Computed values

When a surface Ga atom (bonded to 3 O, and to 2 F of the adsorbate; 1.5 Å below the adsorbate-free surface's top heavy atom) beside reacted MoF6 (split into F5MoO (with O from the slab, on Ga) and F (on Ga)) on hydroxylated β-Ga2O3(010) surface with 5.8 terminal and 5.8 bridging OH groups per nm² (θ = 0.73 nm⁻²) is calculated with r2SCAN ΔSCF on r2SCAN+rVV10 geometries (remark: its lab check passed, but had no case like this; other products may be lower), the Ga 2p3/2 relative binding energy (substrate line set to zero) is 0.41 eV, the initial-state contribution to the substrate-referenced gallium 2p3/2 binding-energy shift is 0.12 eV and the Ga 2p3/2 final-state shift vs. the substrate line is 0.29 eV.
When a surface Ga atom (bonded to 3 N, and to O of the adsorbate; 0.1 Å above the adsorbate-free surface's top heavy atom) beside reacted H2O (split into OH (on Ga) and H (on N)) on bare GaN(10-10) (coverage 1.01 per nm²) is calculated with r2SCAN ΔSCF on r2SCAN+rVV10 geometries (remark: its lab check passed, but had no case like this; other products may be lower), the Ga 2p3/2 relative binding energy (substrate line set to zero) is 0.15 eV, the initial-state contribution to the substrate-referenced gallium 2p3/2 binding-energy shift is -0.31 eV and the Ga 2p3/2 final-state shift vs. the substrate line is 0.46 eV.